First-principles data

## SnSi2 (I41/amd), +0.8% biaxial strain in the (110) plane
PBEsol results
volume: 24.6 Å³/atom

## L12 ScIr3 (Pm-3m)
MS2 results
volume: 14.8 Å³/atom

## SrMgAuSi2 (F222, no. 22)
HSE06 results
volume: 20.5 Å³/atom

## Ta4Mo5 (P-3m1, no. 164)
PBEsol results
volume: 16.2 Å³/atom

## Ti2N2Se (P-3m1)
r2SCAN results
volume: 12.9 Å³/atom

## CaO2 (C2/c, no. 15)
PET-OMat-S (machine-learned potential) results
volume: 12.8 Å³/atom

## LiAgPb2Cl6 (R3)
MACE-MPA-0 (machine-learned potential) results
volume: 27.6 Å³/atom

## Li3YAs2 (P-3m1, no. 164)
PET-OMat-S (machine-learned potential) results
volume: 17.6 Å³/atom

## Hf2Zr2CN3 (Cmmm, no. 65)
PBEsol results
volume: 11.8 Å³/atom

## RhAl3 (P63/mmc)
PET-OMat-S (machine-learned potential) results
volume: 15.6 Å³/atom

## V3Hg (Pm-3n)
HISS results
remark: doubtful
volume: 16.5 Å³/atom

## GaIn3PAs3 (Pmm2)
LDA results
volume: 25.6 Å³/atom